Simulation summary

At the RPBE//rev-vdW-DF2 level, the reaction C2H6* → 2 CH3* on Ru(10-11) (remark: only an estimate, as no saddle converged) shows an ETS − E(gas-phase reactant) of 2.30 eV.

At the r2SCAN ΔSCF on r2SCAN+rVV10 geometries level, a Si atom (bonded to O and 3 C) of intact adsorbed SiMe3(OMe) on p(2×1)-O/Mo(110) (0.5 ML, threefold hollow) (coverage 0.89 per nm²) (remark: not checked against measurements; at best metastable, as a reacted form is lower) shows an initial-state part of the Si 2p3/2 shift (relative to Si bonded to O and 3 C in gaseous SiMe3(OMe), after adding the adsorbate-free surface's work function) of 1.73 eV.

According to LC-ωPBE-D3(BJ)/SMD//B3LYP-D4, the cleavage of the Ge–O bond by HF in water for the GeF3-OSiH3 cluster model of oxidized SiGe (3 further explicit waters, etchant at 1 mol/L, associative path) (remark: this method missed its lab check; no saddle was found, so a constrained structure stands in for it; in ωB97M-V/SMD it lies below a neighboring minimum, so is no barrier from that side) has a free energy of the Ge–O bond-forming transition state TS1 relative to the isolated reactants at 25 °C of 32.8 kJ mol⁻¹.

According to LAK, beta-nickel diarsenide (r2SCAN structure, axes c < a < b) has a vF (Fermi-surface average) of 5.64 ×10⁵ m/s.

According to PBEsol, the band of the antisymmetric Ge-H stretch of GeH3 bonded to Ge (2 modes per cell) at the reacting site after the step GeH4(g) → GeH3* + H* (at neighbouring atoms of two dimers in one row (bare Ge and bare Ge)) on clean Si(001)-(2×1) surface (2.4 nm² cell) (remark: not checked against measurements; the product may have lower forms) has an infrared band strength per cell for out-of-plane polarisation of 4.0 km/mol.

According to detailed balance with unit sticking on optB88-vdW//rev-vdW-DF2, CF4 on the (110) surface of tungsten (remark: the same calculation in rev-vdW-DF2 missed its lab check on binding energies) has a log10 of the desorption rate constant in s⁻¹ at 200 °C of 12.9, a log10 of the desorption rate constant in s⁻¹ at 300 °C of 13.1 and a log10 of the desorption rate constant in s⁻¹ at 400 °C of 13.1.

At the PBEsol on r2SCAN+rVV10 geometries level, a freestanding HfO2 membrane with (001) faces and 6 cation layers, derived from the monoclinic P21/c polymorph (with 1 H2O taken up on each face per 26 Å² cell) (remark: not checked against measurements; sensitive to the arrangement of H) shows an absolute vacuum-level difference between the two surfaces of 0.00 eV.

According to PW6B95-D3(BJ)//ωB97X-D3(BJ), an intermediate of the gas-phase ligand exchange Al(CH3CH(CH3)O)(CH3)2 + AlH3 → AlH(CH3)2 + AlH2(CH3CH(CH3)O) (singlet, with both the old and the new bonds) (remark: not checked against measurements) has a ΔH(298 K) relative to separated reactants of -194.8 kJ mol⁻¹.

At the rev-vdW-DF2//r2SCAN+rVV10 level, bis(dimethylamino)dimethylsilane adsorbed on beta-Si3N4 (0001) with 6.0 OH and 6.0 NH groups per nm² (1.50 nm² cell) (remark: not checked against measurements; the slab has a lower form) shows an adsorption energy of the intact molecule, negative when bound of -0.92 eV.

According to LDA, Sc-doped wurtzite AlN with Sc on 25% of cation sites, confined to alternate (0001) planes (stress-free, Al36Sc12N48 cell) has an ε11^S (static, ⊥ c) of 9.52 and an ε33^S (static) of 11.57.

According to HSE06, O interstitial in an amorphous In-Ga mixed oxide (In:Ga = 1:1 by moles of metal) (at a site where it rests at charge 0 as a peroxide ion, with O bonded to In at 2.17 Å, In at 2.19 Å, and O bonded to Ga at 1.96 Å, Ga at 2.20 Å, In at 2.29 Å) (remark: a learned potential made the glass; not checked against measurements, and a related check on crystals missed; a single hole may be bound too weakly; one site in one model) has an effective correlation energy U of -1.06 eV.

At the HSE06 ΔSCF on r2SCAN geometries level, zinc at the silicon position (ZnSi) in low quartz (silica) (charge -2, atom: O with 1 Si at 1.56 Å and 1 Zn at 1.92 Å, 1.9 Å from the defect) (remark: such values missed their lab check) shows an O 1s BE shift vs. pristine crystal of -4.31 eV.

At the ωB97X-D3(BJ) level, the reactant complex of the gas-phase ligand exchange MoOCl3 + SiH(CH3)3 → MoH(O)Cl2 + SiCl(CH3)3 (doublet) shows a Si-Cl bond distance (bond that forms during the reaction) of 3.50 Å and a MBO of the Si–Cl bond that forms in the reaction of 0.03.

At the r2SCAN+rVV10 on rescaled rev-vdW-DF2 geometries level, inward hopping of B at the Al termination of Al3Ta(110) (1.4 B atoms/nm², from its most stable site on the surface to that up to 2.15 Å deep) (remark: not checked against measurements; a lower route may have been missed; the saddle leads to a state with a displaced host atom) shows an overall activation energy (no ZPE) of 0.53 eV.

According to r2SCAN, a Ga atom (bonded to 4 O; 3.42 Å from the defect) at an O vacancy holding two H (charge +2; as one H on metal and a hydroxyl; the missing O was bonded to 2 Ga and 2 Zn; nearest metals Ga at 1.8 Å, Ga at 1.9 Å, Zn at 2.6 Å, Zn at 3.4 Å and Zn at 3.6 Å) in amorphous InGaZnO4 of low density (5.24 g/cm³) (remark: not checked against measurements; a learned potential made the glass; includes a lasting rearrangement of the glass; without the cell's charged background, about 0.2 eV higher per unit of positive charge; with the core hole its sign may differ) has a Ga 1s binding energy shift without final-state effects, relative to the Ga average in the defect-free film of -0.47 eV and an initial-state ΔBE(Ga 1s) vs. the same atom without the defect of -0.14 eV.

At the r2SCAN level, aluminum at the indium position complexed with carbon at the oxygen position (AlIn–CO) in bixbyite indium oxide (charge +2, C1 symmetry, local vibrational mode: the 5th highest of 7, mainly a stretch of O-Al) (remark: its lab check passed, but had no case like this; the structure may be metastable in r2SCAN) shows a vibrational frequency in the harmonic approximation of 730 cm⁻¹ and a ¹⁸O-labelled mode wavenumber in the harmonic approximation (label replacing one ¹⁶O at 1.77 Å from the Al of the defect) of 701 cm⁻¹.